Calculated properties

Crystal; Space group; System; Functional; Result
Bi₂GaTl; P4/mmm; -; PBEsol; "volumetric mass density 10.50 g/cm3; average nearest-neighbor distance ⟨d_NN⟩ 3.219 Å; a 3.579 Å; c-axis lattice parameter 8.545 Å; average Ga-site bond length (10 nearest neighbors) 3.210 Å"
WGeSi; Amm2; ε_[010] = +2%, uniaxial; r²SCAN; volume 14.4 Å^3/atom